Simulation summary

Ge2BiInTe5 (P3m1), zinc-on-indium substitution (Zn_{In}), sublattice concentration 1/4
functional: r²SCAN+rVV10
electronic DOS in a window of about ±0.4 eV centered on the Fermi energy: 0.189 states/eV per atom

CaPt3B (P-6m2), nitrogen-on-boron substitution (N_{B}), sublattice concentration 1/6
functional: r²SCAN
electronic DOS in a window of about ±0.4 eV centered on the Fermi energy: 0.284 states/eV per atom

BaIrO3 (C2/c), Gd substituting for Ba (10-fold site), 1 in 6
functional: r²SCAN
electronic DOS in a window of about ±0.4 eV centered on the Fermi energy: 0.457 states/eV per atom
spin polarisation near the Fermi level: -31.15 %
net spin magnetic moment per cell: 11.72 μB
max. atomic spin moment m_s: 6.756 μB

Ti3Ta3C4Si2 (P-3m1), neutral Si vacancy, 48-atom cell
functional: r²SCAN
electronic DOS in a window of about ±0.4 eV centered on the Fermi energy: 0.346 states/eV per atom

TiSnS3Se (Imm2)
functional: PBEsol
electronic DOS in a window of about ±0.4 eV centered on the Fermi energy: 0.271 states/eV per atom
shear modulus (VRH average): 21.23 GPa
VRH Young's modulus: 53.87 GPa
Poisson's ratio from the Hill-averaged bulk and shear moduli: 0.269
isotropic aggregate V_P: 3.973 km/s
aggregate shear-wave velocity V_S: 2.235 km/s

TiV2Si6 (C222)
functional: HISS
electronic DOS in a window of about ±0.4 eV centered on the Fermi energy: 0.241 states/eV per atom

Gd4RhIn (F-43m), gallium-on-indium substitution (Ga_{In}), sublattice concentration 1/4
functional: PBEsol
electronic DOS in a window of about ±0.4 eV centered on the Fermi energy: 1.522 states/eV per atom
spin polarisation near the Fermi level: -38.86 %
net spin magnetic moment per cell: 115.4 μB
max. atomic spin moment m_s: 7.158 μB

Y6C2PS3 (C2/m), boron-on-carbon substitution (B_{C}), sublattice concentration 1/6
functional: r²SCAN
electronic DOS in a window of about ±0.4 eV centered on the Fermi energy: 0.152 states/eV per atom

Ag2RhCl6 (R-3), neutral oxygen interstitial (O_{i}), 36 atoms per supercell
functional: r²SCAN
electronic DOS in a window of about ±0.4 eV centered on the Fermi energy: 0.649 states/eV per atom

Zr5CoPb3 (P63/mcm), aluminum-on-cobalt substitution (Al_{Co}), sublattice concentration 1/4
functional: HSE06
electronic DOS in a window of about ±0.4 eV centered on the Fermi energy: 0.641 states/eV per atom

MnFe2Pt2Ni5 (C2/m), molybdenum-on-iron substitution (Mo_{Fe}), sublattice concentration 1/6
functional: PBEsol
electronic DOS in a window of about ±0.4 eV centered on the Fermi energy: 1.049 states/eV per atom
spin polarisation near the Fermi level: -20.91 %
net spin magnetic moment per cell: 31.48 μB
max. atomic spin moment m_s: 3.117 μB

Ni7RuSi12 (C222)
functional: r²SCAN
electronic DOS in a window of about ±0.4 eV centered on the Fermi energy: 0.388 states/eV per atom